GGA-PBEsol predicts that Na2RbBN2 (I4/mmm, tetragonal) has a hole mass (harmonic mean over directions) of 2.227 m_e, a shear modulus (Hill average) of 16.00 GPa, a Young's modulus (Hill average) of 42.91 GPa, an elastic constant C11 of 80.03 GPa and an elastic constant C12 of 22.77 GPa.

r²SCAN gives GePdNi2Si2 (P4mm, tetragonal) (lattice fixed to that of PtPdNi2Si2) a mean distance to the nearest neighbour of 2.385 Å and a mean distance from the Ge site to its 13 nearest neighbours of 2.772 Å.

GGA-PBEsol predicts that Mo2PdSi3 (Amm2) (remark: without LO-TO splitting) has a highest zone-center phonon of 323 cm-1.

r²SCAN predicts that Pb2Cd2AsP2Sb (C2, monoclinic) has a density of states within about 0.2 eV of the Fermi level of 0.032 states/eV per atom.